reaction TiI₄(gas) + 4 SiH₃N(CH₃)₂(gas) ⟶ TiSi₂(solid) + 4 CH₃NCH₂(gas) + 2 SiI₂(gas) + 8 H₂(gas); RPBE//rev-vdW-DF2 (remark: this method missed its lab check, putting depositions too far uphill); electronic energy change of the reaction, ΔE: 7.50 eV; ΔG_rxn (200 °C, each gas at 1 bar): 1.02 eV; ΔG_rxn (300 °C, each gas at 1 bar): -0.12 eV; ΔG_rxn (400 °C, each gas at 1 bar): -1.27 eV
interstitial oxygen in amorphous InGaZnO₄ quenched at 3 K/ps, site of a peroxide dumbbell at defect charge 0, one O lying 1.92 Å from Ga and 2.22 Å from In, its partner 1.94 Å from Ga and 2.14 Å from In, Fermi level at E_C, half of one O₂ molecule as reference; HSE06 (relaxed in HSE06) (remark: a learned potential made the glass; not checked against measurements, and a related check on crystals missed; one site in one model); E^f (q = 0): 0.80 eV; E^f (q = -1): 0.45 eV; E^f (q = -2): -0.50 eV